First-principles data

* elemental silicon-I, defect pair of B on a lattice site and Mn at an interstitial site, charge +1, spin 5/2, about C3v symmetry, nucleus: Si with 1 B at 2.09 Å and 3 Si at 2.39 Å, 4.3 Å from the atom with the most spin: r2SCAN on HSE06 geometries net spin on the atom (in its Voronoi cell) 0.014 electrons